N at the (114)[1-10] Σ9 STGB of bcc Mo (at interstitial sites, 2.37 atoms nm⁻² of solute) was studied in LAK + Landauer transport (remark: the same calculation in r2SCAN missed its lab check on pure metals' clean boundaries; may not be converged), where its solute contribution to the specific grain boundary resistance equals 0.086 fΩ m², its specific resistance equals 1.04 fΩ m², its ⟨R⟩, average electron reflection probability equals 55.3 % and its Landauer conductance per unit area equals 0.5303 ×10¹⁵ S/m².